DFT results

Within HSE06, a Ge dangling bond bonded to two Si atoms and one Ge atom near the interface between SiO2 and fully relaxed Si0.75Ge0.25(001) (0.9 Å deep in Si0.75Ge0.25, measured from interface 1) (remark: one site in one model; this method failed its lab check on Si and SiC) is found to have an ET,vert(0→-1) − EV(Si0.75Ge0.25) of 1.02 eV, a Franck-Condon shift in the final state of the 0 → -1 charge transition of 0.54 eV, an ET,vert(-1→0) − EV(Si0.75Ge0.25) of -0.10 eV, a Franck-Condon shift in the final state of the -1 → 0 charge transition of 0.58 eV and a ΔQ = (Σ mi ΔR_i²)^½ between charge states 0 and -1 of 4.9 amu^½ Å.